{"formula": "Sn3As4", "sg": "P-43m", "xc": "r2SCAN+rVV10 and r2SCAN", "maximum longitudinal piezoelectric stress coefficient [C m⁻²]": 0.34, "piezoelectric coefficient d_33 maximized over crystal orientation [pC/N]": 4.9, "highest piezoelectric d constant for shear deformation [pC/N]": 8.6, "hydrostatic d coefficient magnitude [pC/N]": 0.0, "longitudinal piezoelectric g constant maximised over direction [mV m/N]": 31.8, "max. thickness-mode k² [%]": 0.8}
{"formula": "lanthanum molybdenum nitride LaMoN3", "sg": "R3c", "xc": "r²SCAN", "maximum longitudinal piezoelectric stress coefficient [C m⁻²]": 5.95, "piezoelectric coefficient d_33 maximized over crystal orientation [pC/N]": 140, "highest piezoelectric d constant for shear deformation [pC/N]": 287, "hydrostatic d coefficient magnitude [pC/N]": 18.1, "longitudinal piezoelectric g constant maximised over direction [mV m/N]": 97.3, "max. thickness-mode k² [%]": 30.2}
{"formula": "cubic CsClO4", "xc": "r²SCAN", "maximum longitudinal piezoelectric stress coefficient [C m⁻²]": 0.04, "piezoelectric coefficient d_33 maximized over crystal orientation [pC/N]": 4.0, "highest piezoelectric d constant for shear deformation [pC/N]": 6.9, "hydrostatic d coefficient magnitude [pC/N]": 0.0, "longitudinal piezoelectric g constant maximised over direction [mV m/N]": 97.0, "max. thickness-mode k² [%]": 0.2}
{"formula": "ferroelectric SrBi2Nb2O9", "xc": "r²SCAN", "maximum longitudinal piezoelectric stress coefficient [C m⁻²]": 6.09, "piezoelectric coefficient d_33 maximized over crystal orientation [pC/N]": 56.4, "highest piezoelectric d constant for shear deformation [pC/N]": 115, "hydrostatic d coefficient magnitude [pC/N]": 39.0, "longitudinal piezoelectric g constant maximised over direction [mV m/N]": 69.7, "max. thickness-mode k² [%]": 37.9}